| Formula | Case | Method | Remark | Quadrupole coupling C_Q of ⁶⁷Zn [MHz] | Field-gradient asymmetry η |
|---|---|---|---|---|---|
| non-crystalline InGaZnO4 | Zn atom (neighbours O at 2.08, 2.13, 2.15 and 2.15 Å; H at 1.58 Å; nearest metal Zn at 2.73 Å; 1.58 Å from the defect) at an O vacancy holding one H (charge -1; as H on metal; the missing O was bonded to 1 In and 3 Zn; nearest metals In at 1.4 Å, Zn at 2.2 Å, Zn at 2.4 Å, Zn at 3.0 Å and In at 3.2 Å) | LAK on r²SCAN geometries | such values missed their lab check; a learned potential made the glass; metals trap two of the electrons, and in HSE06 such forms are almost never as stable as charge +1; includes a lasting rearrangement of the glass | -24.1 | 0.82 |